First-principles data

CoVO4 (space group No. 78) was studied in Meep, on r2SCAN+U with the gap of HSE06, where its extinction ratio of the wire-grid polariser at a wavelength of 365 nm equals 20.5 dB and its wire-grid polarizer transmittance at 365 nm equals 69 %.
Within Meep, on r2SCAN, InSn2Sb (space group R3m) is found to have an extinction ratio of the wire-grid polariser at a wavelength of 365 nm of 41.4 dB and a wire-grid polarizer transmittance at 365 nm of 63 %.
α-SnWO4 was studied in Meep, on r2SCAN+U with the gap of HSE06, where its extinction ratio of the wire-grid polariser at a wavelength of 365 nm equals 10.7 dB and its wire-grid polarizer transmittance at 365 nm equals 80 %.
Re7Mn2Cu (space group P-6m2) (gap: HSE06, wavelength: 365, period: 100, width: 30, height: 150) was studied in Meep, on r2SCAN, where its extinction ratio of the wire-grid polariser at a wavelength of 365 nm equals 39.2 dB and its wire-grid polarizer transmittance at 365 nm equals 64 %.